Simulation summary

wolframite-type ScTaO4 [P2/c], Li substituting for Sc, 1 in 4 / DFT-PBEsol / largest on-site spin moment 0.356 μB